Computed values

BaCrS$_2$(100) slab [P4/nmm], 9.1 Å thick film by PBEsol → mean distance to the nearest neighbour 2.527 Å, distance between the film's outermost nuclei 6.998 Å, shortest distance between two atoms 2.326 Å